Calculated properties

monoclinic SrY₂Ni₄Ga₂(010) slab in C2/m, #12, slab thickness = 4.1 Å
functional: hybrid DFT (HSE06)
WF: 2.69 eV

cubic TaCo₂Ga in Fm3̄m, #225
functional: PBEsol+DMFT
maximum dynamically screened moment of a d shell in the paramagnetic state: 0.469 Bohr magnetons
maximum equal-time d-shell moment: 1.451 Bohr magnetons

Nb2Pt2Ag5Pd3 in Cm
functional: DFT (r2SCAN)
volume per atom: 16.2 Å3/atom

Mn3Ga4 in R-3m
functional: DFT-PBEsol
single-crystal elastic constant C13: 64.67 GPa
single-crystal elastic constant C33: 195.4 GPa
single-crystal elastic constant C44: 42.52 GPa
max. atomic spin moment ms: 2.509 Bohr magnetons
Poisson's ratio (Voigt–Reuss–Hill average): 0.322
longitudinal wave velocity of the polycrystalline aggregate: 4.989 km/s

tetragonal CaLaBi₆ in P4/mmm, #123
functional: DFT (r2SCAN)
a-axis length: 4.887 Å
length of lattice vector c: 10.42 Å

trigonal RbLiSiF₆ in P312, #149, neutral native fluorine interstitial, 27-atom cell, μi = μi(pure element)
functional: SevenNet-l3i5 (machine-learned potential)
defect formation enthalpy ΔHf: -0.16 eV

Rh2In5 in C2/m, neutral In vacancy (12-fold site), 28-atom cell, Rh-rich
functional: hybrid DFT (HSE06)
remark: doubtful: it includes the strain energy of another functional's geometry
defect formation enthalpy ΔHf: 0.22 eV

Cu2HgSiSe4 in Pmn21, Sb substituting for Hg, 1 in 4
functional: DFT-PBEsol
substitutional energy: 1.40 eV

Cd3Zn2S2Te3 in R3m, (11-20) surface, 6.4 Å film
functional: DFT-PBEsol
ionization potential (IP): 5.48 eV

trigonal SrLaIr in P3m1, #156
functional: DFT (r2SCAN)
a-axis length: 4.246 Å
length of lattice vector c: 6.976 Å

hexagonal Ca₃InN₃ in P6₃/m, #176, neutral hydrogen in an interstitial position, 28-atom cell, μi = μi(pure element)
functional: DFT-PBEsol
defect formation enthalpy ΔHf: -0.34 eV

monoclinic Nb₂AsP in C2, #5, neutral arsenic-site vacancy (site 2 of 2), 36-atom cell, μi = μi(pure element)
functional: DFT (r2SCAN)
remark: doubtful
defect formation enthalpy ΔHf: 3.79 eV